DFT results

Rb2CdZn5O7 (space group Pmn21) | HSE06 hybrid DFT | calculated direct band gap 2.22 eV | calculated E_g (with SOC) 2.22 eV
TiCo6Ge6 (space group P6/mmm), (20-21) surface | r2SCAN meta-GGA | surface energy 1.57 J m⁻²